Computed values

| formula | symmetry | system | method | defect formation enthalpy ΔHf [eV] |
|---|---|---|---|---|
| monoclinic Mg₂CdZnTe₄ | Cm | V_Te⁰ center (next to 1 Cd, 2 Mg and 1 Zn), 32-atom supercell, referenced to the pure elements | WC | 3.1 |